Task: estimate the r²SCAN+U result for Sr2Pb2HoCu3O8 (space group P21/c, #14).
Answer: average QTAIM atomic volume of Sr 16.6 Å^3, average QTAIM atomic volume of Pb 22.4 Å^3, average QTAIM atomic volume of Ho 12.3 Å^3, average QTAIM atomic volume of Cu 11.4 Å^3 and average QTAIM atomic volume of O 13.1 Å^3

Task: estimate the r2SCAN result for NiPd14Pt (space group Amm2, #38).
Answer: average QTAIM atomic volume of Ni 11.1 Å^3, average QTAIM atomic volume of Pd 14.9 Å^3 and average QTAIM atomic volume of Pt 17.1 Å^3

Q: What does r2SCAN give for Zr3TaC2N2 (space group R-3m, #166)?
A: The average QTAIM atomic volume of Zr is 11.3 Å^3, the average QTAIM atomic volume of Ta is 11.2 Å^3, the average QTAIM atomic volume of C is 12.8 Å^3 and the average QTAIM atomic volume of N is 12.8 Å^3.

Q: What does r²SCAN+rVV10 give for RbKTlCl3 (space group P21/m, #11)?
A: The average QTAIM atomic volume of Rb is 27.9 Å^3, the average QTAIM atomic volume of K is 21.6 Å^3, the average QTAIM atomic volume of Tl is 33.8 Å^3 and the average QTAIM atomic volume of Cl is 35.7 Å^3.

Task: estimate the r2SCAN result for La3ZnGa3 (space group C2/m, #12).
Answer: average QTAIM atomic volume of La 25.8 Å^3, average QTAIM atomic volume of Zn 20.7 Å^3 and average QTAIM atomic volume of Ga 27.1 Å^3

Task: estimate the r2SCAN result for Au8In2Sb (space group P-1, #2).
Answer: average QTAIM atomic volume of Au 21.2 Å^3, average QTAIM atomic volume of In 17.8 Å^3 and average QTAIM atomic volume of Sb 20.4 Å^3

Task: estimate the r²SCAN+rVV10 result for Rb3CePa2Te6 (space group C2/m, #12).
Answer: average QTAIM atomic volume of Rb 29.7 Å^3, average QTAIM atomic volume of Ce 23.6 Å^3, average QTAIM atomic volume of Pa 24.9 Å^3 and average QTAIM atomic volume of Te 49.7 Å^3

Task: estimate the r2SCAN result for Ni9GaB8 (space group Cmcm, #63).
Answer: average QTAIM atomic volume of Ni 9.6 Å^3, average QTAIM atomic volume of Ga 12.0 Å^3 and average QTAIM atomic volume of B 6.8 Å^3

Q: What does r2SCAN give for Pd3Cu4Ag (space group I4/mmm, #139)?
A: The average QTAIM atomic volume of Pd is 15.9 Å^3, the average QTAIM atomic volume of Cu is 11.2 Å^3 and the average QTAIM atomic volume of Ag is 15.4 Å^3.

Task: estimate the r2SCAN result for RbTaMoO6 (space group Imma, #74).
Answer: average QTAIM atomic volume of Rb 29.9 Å^3, average QTAIM atomic volume of Ta 8.9 Å^3, average QTAIM atomic volume of Mo 8.3 Å^3 and average QTAIM atomic volume of O 15.1 Å^3

Task: estimate the r2SCAN result for Na2Mg2FeH8 (space group Pbam, #55).
Answer: average QTAIM atomic volume of Na 9.2 Å^3, average QTAIM atomic volume of Mg 5.7 Å^3, average QTAIM atomic volume of Fe 11.8 Å^3 and average QTAIM atomic volume of H 10.6 Å^3

Task: estimate the r2SCAN result for Li3Pa3ZrSe8 (space group R-3m).
Answer: average QTAIM atomic volume of Li 4.0 Å^3, average QTAIM atomic volume of Pa 22.0 Å^3, average QTAIM atomic volume of Zr 14.7 Å^3 and average QTAIM atomic volume of Se 34.5 Å^3

Task: estimate the r2SCAN result for YCu3P2 (space group C2/m, #12).
Answer: average QTAIM atomic volume of Y 15.1 Å^3, average QTAIM atomic volume of Cu 12.5 Å^3 and average QTAIM atomic volume of P 20.5 Å^3

Q: What does r2SCAN give for Tb2Mn3Cu9P7 (space group P-6, #174)?
A: The average QTAIM atomic volume of Tb is 15.8 Å^3, the average QTAIM atomic volume of Mn is 11.1 Å^3, the average QTAIM atomic volume of Cu is 11.7 Å^3 and the average QTAIM atomic volume of P is 18.2 Å^3.

Task: estimate the r²SCAN+rVV10 result for TlAgMgCl6 (space group P-31c, #163).
Answer: average QTAIM atomic volume of Tl 17.7 Å^3, average QTAIM atomic volume of Ag 19.4 Å^3, average QTAIM atomic volume of Mg 5.5 Å^3 and average QTAIM atomic volume of Cl 28.8 Å^3

Task: estimate the r2SCAN result for CaLa14Sc (space group P4/mmm, #123).
Answer: average QTAIM atomic volume of Ca 19.9 Å^3, average QTAIM atomic volume of La 39.0 Å^3 and average QTAIM atomic volume of Sc 34.7 Å^3

Task: estimate the r2SCAN result for V2MoMn3 (space group P4/mmm, #123).
Answer: average QTAIM atomic volume of V 11.5 Å^3, average QTAIM atomic volume of Mo 16.4 Å^3 and average QTAIM atomic volume of Mn 13.9 Å^3

Q: What does r²SCAN+U give for Rb2CaNpO4 (space group P2/m, #10)?
A: The average QTAIM atomic volume of Rb is 23.6 Å^3, the average QTAIM atomic volume of Ca is 12.2 Å^3, the average QTAIM atomic volume of Np is 17.1 Å^3 and the average QTAIM atomic volume of O is 16.1 Å^3.

Task: estimate the r²SCAN+rVV10 result for C2H8Cl3CuN (space group P-1).
Answer: average QTAIM atomic volume of N 10.2 Å^3, average QTAIM atomic volume of H 5.3 Å^3, average QTAIM atomic volume of Cu 11.7 Å^3, average QTAIM atomic volume of C 9.5 Å^3 and average QTAIM atomic volume of Cl 29.1 Å^3

Task: estimate the r2SCAN result for VCr5Ir6 (space group Immm, #71).
Answer: average QTAIM atomic volume of V 8.6 Å^3, average QTAIM atomic volume of Cr 9.5 Å^3 and average QTAIM atomic volume of Ir 17.9 Å^3

Q: What does r²SCAN+U give for Ca2Mn9O13 (space group P-1, #2)?
A: The average QTAIM atomic volume of Ca is 11.3 Å^3, the average QTAIM atomic volume of Mn is 9.1 Å^3 and the average QTAIM atomic volume of O is 12.6 Å^3.

Q: What does r2SCAN give for NaRaBO3 (space group C2/m, #12)?
A: The average QTAIM atomic volume of Na is 8.3 Å^3, the average QTAIM atomic volume of Ra is 26.4 Å^3, the average QTAIM atomic volume of B is 1.6 Å^3 and the average QTAIM atomic volume of O is 16.4 Å^3.

Q: What does r2SCAN give for Y6AsO12 (space group R-3, #148)?
A: The average QTAIM atomic volume of Y is 12.3 Å^3, the average QTAIM atomic volume of As is 6.4 Å^3 and the average QTAIM atomic volume of O is 14.1 Å^3.

Q: What does r2SCAN give for Ca5ScAg6 (space group Cmmm, #65)?
A: The average QTAIM atomic volume of Ca is 15.0 Å^3, the average QTAIM atomic volume of Sc is 13.2 Å^3 and the average QTAIM atomic volume of Ag is 33.4 Å^3.

Q: What does r2SCAN give for Ti3Ni2 (space group Pmmm, #47)?
A: The average QTAIM atomic volume of Ti is 12.3 Å^3 and the average QTAIM atomic volume of Ni is 16.8 Å^3.

Task: estimate the r²SCAN+U result for NiFe2(PO4)2 (space group P21/c, #14).
Answer: average QTAIM atomic volume of Ni 9.6 Å^3, average QTAIM atomic volume of Fe 10.2 Å^3, average QTAIM atomic volume of P 2.8 Å^3 and average QTAIM atomic volume of O 14.1 Å^3

Q: What does r²SCAN+U give for pyrochlore Mn2Sc2O7?
A: The average QTAIM atomic volume of Mn is 6.6 Å^3, the average QTAIM atomic volume of Sc is 8.5 Å^3 and the average QTAIM atomic volume of O is 11.4 Å^3.

Q: What does r2SCAN give for Pt4AuZn5 (space group P4/mmm, #123)?
A: The average QTAIM atomic volume of Pt is 18.3 Å^3, the average QTAIM atomic volume of Au is 19.5 Å^3 and the average QTAIM atomic volume of Zn is 10.4 Å^3.

Task: estimate the r²SCAN+rVV10 result for C22H32N2O11 (space group P1, #1).
Answer: average QTAIM atomic volume of C 9.4 Å^3, average QTAIM atomic volume of H 4.9 Å^3, average QTAIM atomic volume of O 16.6 Å^3 and average QTAIM atomic volume of N 11.9 Å^3

Q: What does r²SCAN+rVV10 give for Au2SeCl2 (space group P-1, #2)?
A: The average QTAIM atomic volume of Au is 21.6 Å^3, the average QTAIM atomic volume of Se is 20.5 Å^3 and the average QTAIM atomic volume of Cl is 26.0 Å^3.

Task: estimate the r2SCAN result for CaZnAl (space group Imm2, #44).
Answer: average QTAIM atomic volume of Ca 14.6 Å^3, average QTAIM atomic volume of Zn 27.0 Å^3 and average QTAIM atomic volume of Al 23.2 Å^3

Q: What does r²SCAN+rVV10 give for trirubidium arsenide (space group P63/mmc, #194)?
A: The average QTAIM atomic volume of Rb is 34.5 Å^3 and the average QTAIM atomic volume of As is 62.9 Å^3.